Calculated properties

Within DFT (r2SCAN), NbP (No. 109) is found to have a phonon free energy at 50 K of 51 meV atom⁻¹, a phonon free energy at 100 K of 50 meV atom⁻¹, a phonon free energy at 200 K of 40 meV atom⁻¹, a phonon free energy at 298 K of 22 meV atom⁻¹, a phonon free energy at 600 K of -73 meV atom⁻¹ and a phonon free energy at 1000 K of -256 meV atom⁻¹. Within DFT (r2SCAN), CaSO4 (No. 180) is found to have a phonon free energy at 50 K of 91 meV atom⁻¹, a phonon free energy at 100 K of 89 meV atom⁻¹, a phonon free energy at 200 K of 80 meV atom⁻¹, a phonon free energy at 298 K of 64 meV atom⁻¹, a phonon free energy at 600 K of -15 meV atom⁻¹ and a phonon free energy at 1000 K of -171 meV atom⁻¹. Within r2SCAN+U, CrNb2O6 (No. 136) is found to have a phonon free energy at 50 K of 69 meV atom⁻¹, a phonon free energy at 100 K of 68 meV atom⁻¹, a phonon free energy at 200 K of 60 meV atom⁻¹, a phonon free energy at 298 K of 46 meV atom⁻¹, a phonon free energy at 600 K of -33 meV atom⁻¹ and a phonon free energy at 1000 K of -194 meV atom⁻¹. Within DFT (r2SCAN), Cu2FeInS4 (No. 121) is found to have a phonon free energy at 50 K of 37 meV atom⁻¹, a phonon free energy at 100 K of 33 meV atom⁻¹, a phonon free energy at 200 K of 15 meV atom⁻¹, a phonon free energy at 298 K of -12 meV atom⁻¹, a phonon free energy at 600 K of -139 meV atom⁻¹ and a phonon free energy at 1000 K of -366 meV atom⁻¹. spinel CuInSnS4 (No. 74) was studied in DFT (r2SCAN), where its phonon free energy at 50 K equals 36 meV atom⁻¹, its phonon free energy at 100 K equals 33 meV atom⁻¹, its phonon free energy at 200 K equals 16 meV atom⁻¹, its phonon free energy at 298 K equals -12 meV atom⁻¹, its phonon free energy at 600 K equals -137 meV atom⁻¹ and its phonon free energy at 1000 K equals -363 meV atom⁻¹. Within DFT (r2SCAN), Ti2S (Pnnm) is found to have a phonon free energy at 50 K of 49 meV atom⁻¹, a phonon free energy at 100 K of 48 meV atom⁻¹, a phonon free energy at 200 K of 39 meV atom⁻¹, a phonon free energy at 298 K of 20 meV atom⁻¹, a phonon free energy at 600 K of -76 meV atom⁻¹ and a phonon free energy at 1000 K of -263 meV atom⁻¹. Within r2SCAN+U, MnSO4 (No. 31) is found to have a phonon free energy at 50 K of 90 meV atom⁻¹, a phonon free energy at 100 K of 88 meV atom⁻¹, a phonon free energy at 200 K of 79 meV atom⁻¹, a phonon free energy at 298 K of 63 meV atom⁻¹, a phonon free energy at 600 K of -16 meV atom⁻¹ and a phonon free energy at 1000 K of -173 meV atom⁻¹. Ca5Al2P6 (Pbam) was studied in DFT (r2SCAN), where its phonon free energy at 50 K equals 42 meV atom⁻¹, its phonon free energy at 100 K equals 40 meV atom⁻¹, its phonon free energy at 200 K equals 27 meV atom⁻¹, its phonon free energy at 298 K equals 5 meV atom⁻¹, its phonon free energy at 600 K equals -105 meV atom⁻¹ and its phonon free energy at 1000 K equals -310 meV atom⁻¹. CaCu4P2 (No. 136) was studied in DFT (r2SCAN), where its phonon free energy at 50 K equals 35 meV atom⁻¹, its phonon free energy at 100 K equals 32 meV atom⁻¹, its phonon free energy at 200 K equals 15 meV atom⁻¹, its phonon free energy at 298 K equals -12 meV atom⁻¹, its phonon free energy at 600 K equals -138 meV atom⁻¹ and its phonon free energy at 1000 K equals -363 meV atom⁻¹. Hf2Pd2GaSb (No. 122) was studied in DFT (r2SCAN), where its phonon free energy at 50 K equals 26 meV atom⁻¹, its phonon free energy at 100 K equals 22 meV atom⁻¹, its phonon free energy at 200 K equals 1 meV atom⁻¹, its phonon free energy at 298 K equals -31 meV atom⁻¹, its phonon free energy at 600 K equals -173 meV atom⁻¹ and its phonon free energy at 1000 K equals -422 meV atom⁻¹. Within r2SCAN+rVV10, CsCu2ICl2 (P21/m) is found to have a phonon free energy at 50 K of 18 meV atom⁻¹, a phonon free energy at 100 K of 10 meV atom⁻¹, a phonon free energy at 200 K of -22 meV atom⁻¹, a phonon free energy at 298 K of -64 meV atom⁻¹, a phonon free energy at 600 K of -240 meV atom⁻¹ and a phonon free energy at 1000 K of -533 meV atom⁻¹. Within DFT (r2SCAN), Ba3V2O3S4 (No. 173) is found to have a phonon free energy at 50 K of 45 meV atom⁻¹, a phonon free energy at 100 K of 41 meV atom⁻¹, a phonon free energy at 200 K of 24 meV atom⁻¹, a phonon free energy at 298 K of -3 meV atom⁻¹, a phonon free energy at 600 K of -125 meV atom⁻¹ and a phonon free energy at 1000 K of -344 meV atom⁻¹. Ag3BO3 (R-3c) was studied in DFT (r2SCAN), where its phonon free energy at 50 K equals 67 meV atom⁻¹, its phonon free energy at 100 K equals 62 meV atom⁻¹, its phonon free energy at 200 K equals 43 meV atom⁻¹, its phonon free energy at 298 K equals 16 meV atom⁻¹, its phonon free energy at 600 K equals -101 meV atom⁻¹ and its phonon free energy at 1000 K equals -311 meV atom⁻¹. Within DFT (r2SCAN), BaCF (No. 12) is found to have a phonon free energy at 50 K of 49 meV atom⁻¹, a phonon free energy at 100 K of 45 meV atom⁻¹, a phonon free energy at 200 K of 27 meV atom⁻¹, a phonon free energy at 298 K of -1 meV atom⁻¹, a phonon free energy at 600 K of -128 meV atom⁻¹ and a phonon free energy at 1000 K of -353 meV atom⁻¹. VO(PO4) (No. 85) was studied in r2SCAN+rVV10, where its phonon free energy at 50 K equals 94 meV atom⁻¹, its phonon free energy at 100 K equals 93 meV atom⁻¹, its phonon free energy at 200 K equals 86 meV atom⁻¹, its phonon free energy at 298 K equals 74 meV atom⁻¹, its phonon free energy at 600 K equals 5 meV atom⁻¹ and its phonon free energy at 1000 K equals -138 meV atom⁻¹. Within r2SCAN+rVV10, Te3SeO8 (P-1) is found to have a phonon free energy at 50 K of 62 meV atom⁻¹, a phonon free energy at 100 K of 59 meV atom⁻¹, a phonon free energy at 200 K of 47 meV atom⁻¹, a phonon free energy at 298 K of 27 meV atom⁻¹, a phonon free energy at 600 K of -72 meV atom⁻¹ and a phonon free energy at 1000 K of -259 meV atom⁻¹. Within DFT (r2SCAN), ussingite (Na2AlSi3O8(OH)) is found to have a phonon free energy at 50 K of 101 meV atom⁻¹, a phonon free energy at 100 K of 100 meV atom⁻¹, a phonon free energy at 200 K of 93 meV atom⁻¹, a phonon free energy at 298 K of 79 meV atom⁻¹, a phonon free energy at 600 K of 8 meV atom⁻¹ and a phonon free energy at 1000 K of -136 meV atom⁻¹. CaBr2·6H2O (No. 150) was studied in r2SCAN+rVV10, where its phonon free energy at 50 K equals 197 meV atom⁻¹, its phonon free energy at 100 K equals 195 meV atom⁻¹, its phonon free energy at 200 K equals 187 meV atom⁻¹, its phonon free energy at 298 K equals 172 meV atom⁻¹, its phonon free energy at 600 K equals 101 meV atom⁻¹ and its phonon free energy at 1000 K equals -35 meV atom⁻¹. Within r2SCAN+rVV10, K2PdBrCl3 (Amm2) is found to have a phonon free energy at 50 K of 26 meV atom⁻¹, a phonon free energy at 100 K of 20 meV atom⁻¹, a phonon free energy at 200 K of -4 meV atom⁻¹, a phonon free energy at 298 K of -40 meV atom⁻¹, a phonon free energy at 600 K of -192 meV atom⁻¹ and a phonon free energy at 1000 K of -453 meV atom⁻¹. YCuMnTe3 (No. 63) was studied in r2SCAN+rVV10, where its phonon free energy at 50 K equals 20 meV atom⁻¹, its phonon free energy at 100 K equals 14 meV atom⁻¹, its phonon free energy at 200 K equals -14 meV atom⁻¹, its phonon free energy at 298 K equals -53 meV atom⁻¹, its phonon free energy at 600 K equals -216 meV atom⁻¹ and its phonon free energy at 1000 K equals -493 meV atom⁻¹. MgHfO3 (No. 161) was studied in DFT (r2SCAN), where its phonon free energy at 50 K equals 68 meV atom⁻¹, its phonon free energy at 100 K equals 67 meV atom⁻¹, its phonon free energy at 200 K equals 60 meV atom⁻¹, its phonon free energy at 298 K equals 45 meV atom⁻¹, its phonon free energy at 600 K equals -36 meV atom⁻¹ and its phonon free energy at 1000 K equals -198 meV atom⁻¹. Within DFT (r2SCAN), V3GaN (No. 63) is found to have a phonon free energy at 50 K of 55 meV atom⁻¹, a phonon free energy at 100 K of 54 meV atom⁻¹, a phonon free energy at 200 K of 44 meV atom⁻¹, a phonon free energy at 298 K of 25 meV atom⁻¹, a phonon free energy at 600 K of -71 meV atom⁻¹ and a phonon free energy at 1000 K of -255 meV atom⁻¹. Ti2VO4 (No. 43) was studied in r2SCAN+U, where its phonon free energy at 50 K equals 68 meV atom⁻¹, its phonon free energy at 100 K equals 67 meV atom⁻¹, its phonon free energy at 200 K equals 61 meV atom⁻¹, its phonon free energy at 298 K equals 47 meV atom⁻¹, its phonon free energy at 600 K equals -30 meV atom⁻¹ and its phonon free energy at 1000 K equals -188 meV atom⁻¹. Within DFT (r2SCAN), LiCrS2 (P-3m1) is found to have a phonon free energy at 50 K of 47 meV atom⁻¹, a phonon free energy at 100 K of 46 meV atom⁻¹, a phonon free energy at 200 K of 36 meV atom⁻¹, a phonon free energy at 298 K of 17 meV atom⁻¹, a phonon free energy at 600 K of -83 meV atom⁻¹ and a phonon free energy at 1000 K of -273 meV atom⁻¹.